DFT results

| compound | space group | theory | result | measured |
|---|---|---|---|---|
| Al1 Co5 Mn6 | Cmmm, No. 65 | r²SCAN | density 7.48 g/cm³; energy above competing phases 71 meV/atom; cohesive energy 4.08 eV/atom; states at Fermi level 0.73 per eV per atom | - |
| K3Mo2Cl9 | P63/m | r²SCAN+U+rVV10 | density 2.81 g/cm³; energy above competing phases 16 meV/atom | - |
| alpha-barium hexafluorozirconate | - | r²SCAN+rVV10 | density 5.14 g/cm³; energy above competing phases -8 meV/atom; cohesive energy 5.91 eV/atom | - |
| Cd2 K1 Sb2 | P4/nmm, No. 129 | r²SCAN+rVV10 | density 5.66 g/cm³; energy above competing phases 15 meV/atom; cohesive energy 2.15 eV/atom; states at Fermi level 0.15 per eV per atom | - |
| Bi1 Cr8 F48 Mg3 | P1, No. 1 | r²SCAN+U+rVV10 | density 3.63 g/cm³; energy above competing phases 25 meV/atom | - |
| Cu1 O2 Tb1 | R$\bar{3}$m, No. 166 | r²SCAN | density 6.79 g/cm³; energy above competing phases 25 meV/atom | - |
| hexagonal close-packed technetium | - | r²SCAN | density 11.45 g/cm³; energy above competing phases 0 meV/atom; cohesive energy 6.26 eV/atom; states at Fermi level 0.90 per eV per atom | density = 11.5 g/cm³ (hexagonal, 293.15 K), cohesive energy = 657 kJ/mol (enthalpy of atomisation at 298 K) |
| Be1 Cd3 Se4 | P$\bar{4}$3m, No. 215 | r²SCAN+rVV10 | density 5.47 g/cm³; energy above competing phases 37 meV/atom; cohesive energy 3.07 eV/atom | - |